Computed values

Formula  System  Method  Hf 6s character of the excess-electron orbital in the rearranged anion [%]  Hf 5d character of the excess-electron orbital in the rearranged anion [%]  H 1s character of the excess-electron orbital in the rearranged anion [%]  Fraction of the rearranged anion's excess-electron orbital lying outside the occupied free-atom shells [%]  Root-mean-square radius of the orbital occupied by the excess electron in the rearranged anion [Å]
gaseous Hf(SH)  name: (sulfanyl)hafnium  ωB97M-V//ωB97X-D3(BJ)  49  31  4  11  2.0